A neutral O vacancy in AlAsO4 [P21/c, #14] (O-rich regime) was studied in DFT-r2SCAN, where its defect formation energy equals 2.9 eV. BeSO4 [R-3, #148] was studied in r2SCAN+rVV10, where its net moment equals 0.0 μB per atom.